compound, space group, functional, remark, magnetic moment [μB per atom]
rhombohedral Mn3NiZr2, R-3m, r2SCAN meta-GGA, -, 1.2
tetragonal AuBa8Bi5, I-4, r2SCAN+rVV10, -, 0.0
As2Te3, C2/m, HSE06+D3, -, 0.0
tetragonal Hf5Ru3, P4/mmm, r2SCAN meta-GGA, -, 0.0
cubic GaNiV6, Pm-3, r2SCAN meta-GGA, -, 0.4
orthorhombic NbSSe, Pnnm, r2SCAN+rVV10, the magnetic order is undecided, 0.3
Y2CoAl8, P4/mmm, r2SCAN meta-GGA, -, 0.0
monoclinic Al11GaMg17, Cm, MS2, -, 0.0